Calculated properties

InGa3Te2Se2 (R3m, No. 160), -0.5% (0001) biaxial strain by HSE06+D3(BJ) => lowest optical phonon at the zone centre (negative if imaginary) 23.63 cm⁻¹
LiAgPbSnS2Se2 (P1) by DFT-r2SCAN => mean distance from Ag to its 4 nearest neighbours 2.659 Å
LaIr3Rh2 (P6/mmm) by MS-PBEl => density of states within about 0.2 eV of the Fermi level 1.202 states/eV per atom
K4ZnSb2 (R-3m) by DFT-r2SCAN => static dielectric constant 7.8
Nb2Ag (Fmmm, No. 69) by DFT-PBEsol => density 9.509 g/cm³, mean distance to the nearest neighbour 2.743 Å, lattice constant a 3.405 Å, lattice constant b 4.301 Å, lattice constant c 14.01 Å, mean distance from the Ag site to its 12 nearest neighbours 2.944 Å
Ta5Cr (C2/m, No. 12), -1% strain applied along the [001] axis by HSEsol => density of states within about 0.2 eV of the Fermi level 0.865 states/eV per atom, energy relative to the unstrained cell 1.096 meV/atom, uniaxial stress, positive in tension -1.867 GPa
Cs2SrOsO6 (Fm-3m, No. 225) by DFT-PBEsol (remark: doubtful) => hole mass (harmonic mean over directions) 3.682 m_e
BaPb3Te4 (Cmmm, No. 65) by DFT-PBEsol => formation energy -0.70 eV per atom
AlBN2 (R3m, No. 160), +0.8% strain applied along the [0001] axis by DFT (LDA) => volume 8.1 Å³ per atom
Ba3Hg2Cd2As4 (P-3m1, No. 164) by DFT-PBEsol => calculated band gap 0.00 eV
La2Pd2O3N (Fmmm, No. 69), using the La2Ni2O3N cell parameters by DFT-PBEsol => lowest optical phonon at the zone centre (negative if imaginary) -381.0 cm⁻¹
ilmenite-type CuVO3 (R-3, No. 148) by DD-RSH-CAM => calculated band gap 2.10 eV
Sb2S2Te (R-3m), -0.75% biaxial strain in the (0001) plane by PBEsol+D3 => volume 25.1 Å³ per atom
CaClI (C2/m, No. 12), +3% strain applied along the [001] axis by PBEsol+D3 (remark: without LO-TO splitting) => highest zone-center phonon 244 cm⁻¹
ZrTiPt2Si2 (P-4m2, No. 115), -2.4% (100) biaxial strain by DFT-r2SCAN => lattice constant c 5.851 Å, density 9.305 g/cm³, mean distance to the nearest neighbour 2.531 Å, shortest distance from Pt to its first shell of neighbours 2.491 Å, longest distance from Pt to its first shell of neighbours 2.648 Å, strain normal to the (100) plane 2.015 %
NaLiSrSiO4 (I-4, No. 82), -2% (001) biaxial strain by r2SCAN+D4 => static dielectric constant 8.6
TiSiO4 (Cmmm), at 15 GPa by DFT-PBEsol (remark: without LO-TO splitting) => highest zone-center phonon 914 cm⁻¹
NaPbIrH6 (P3m1, No. 156) by DFT-r2SCAN => lowest optical phonon at the zone centre (negative if imaginary) 57.13 cm⁻¹, mean electronic relative permittivity 5.376, long-wavelength refractive index (mean over directions) 2.319, birefringence (extraordinary less ordinary index) -0.328
Ca2PdIn (P4/mmm, No. 123) by PET-MAD-S 1.6 (machine-learned potential) => formation energy -0.61 eV per atom
InGa2AlSb4 (Amm2, No. 38) by DFT-r2SCAN => volume 30.5 Å³ per atom
ScGaO3 (Pcca, No. 54) by DFT-PBEsol => hole mass (harmonic mean over directions) 0.830 m_e, shear modulus (Hill average) 59.85 GPa, Young's modulus (Hill average) 154.5 GPa, Poisson's ratio (Hill average) 0.291, longitudinal speed of sound in a polycrystal 6.577 km/s
La5YCl6 (Cm) by DFT (LDA) (remark: doubtful: it includes the strain energy of another functional's geometry) => energy of mixing from YCl and LaCl in the R-3m structure -16.09 meV/atom
AsFCl2 (Cm, No. 8), 4.5 GPa by rVV10 => lowest optical phonon at the zone centre (negative if imaginary) 90.64 cm⁻¹
La2Sc2AlN5 (R3m, No. 160) by PET-OMat-S (machine-learned potential) => formation energy -1.33 eV per atom
W2O2ClF5 (C2/m, No. 12) by r2SCAN+rVV10 => mean distance from Cl to its nearest neighbour 2.424 Å
MgCd4S5 (R3m, No. 160), -2.4% (11-20) biaxial strain by DFT-PBEsol => volume 23.7 Å³ per atom
AlB2N3 (P3m1, No. 156) by DFT-HSE06 => calculated band gap 4.41 eV
Sr3Ga3Ge2SbO14 (P321) by SevenNet-l3i5 (machine-learned potential) => formation energy -2.17 eV per atom
Hf2TeSe4S2 (C2, No. 5) by DFT (LDA) => hole mass (harmonic mean over directions) 0.561 m_e
Mo2PtS6 (C2/m, No. 12) by DFT-HSE06 => calculated band gap 0.00 eV
Ba3MgN2O (P4/mmm, No. 123) by PBE0 => calculated smallest direct gap 1.536 eV
Sr2ScNbO6 (C2/m, No. 12), applied [001]–[010] shear of +1.2% by DFT-PBEsol => calculated smallest direct gap 3.098 eV